Simulation summary

HSE06 predicts that an O vacancy near the interface of SiO2 on 4H-SiC, polar (0001)/(000-1) faces (a-SiO2/4H-SiC(000-1) C-face, interface 2, 2.5 Å into the a-SiO2, site bonded to 2 Si) (remark: one site in one model; a metastable level; this method missed its lab check) has a +2/+1 CTL referenced to the 4H-SiC VBM of 0.94 eV, a thermodynamic charge-transition level ε(+2/+1) below the conduction-band minimum of 4H-SiC of 2.20 eV, a (+2/+1) charge transition level above the a-SiO2 VBM of 3.19 eV and an EC − Et (+2/+1, a-SiO2) of 4.28 eV.